First-principles data

Hf2CoIrAs2 [Pm]; DFT (r2SCAN); energy above hull: 26 meV/atom; cohesive energy: 5.94 eV/atom; density: 12 g/cm³; formation energy with spin-orbit coupling: -0.880 eV/atom
Sr₂Eu₂P₂O [No. 139]; r2SCAN+rVV10; quadrupole coupling size (O): 2.62 MHz; highest NQR line (O): 0.787 MHz
TiTaMo6 [P4/mmm]; DFT (r2SCAN); unscreened plasma energy of free electrons: 7.18 eV; lowest plasmon: 11.08 eV; plasmonic quality −ε1/ε2 at 633 nm: 0.09; sunlight absorbed by an opaque piece: 33 %; daylight through a 10 nm film: 16 %; width of hyperbolic range: 0.00 eV
Ca₂PdP [No. 11]; DFT (r2SCAN); permittivity at 633 nm (ε1): 9.1; permittivity at 633 nm (ε2): 12